ωB97X-D3(BJ) predicts that gaseous TiCl3(OEt)⁻ (doublet, anion of: trichloro(ethoxo)titanium) has a largest Cl-Ti-O angle of 118 degrees.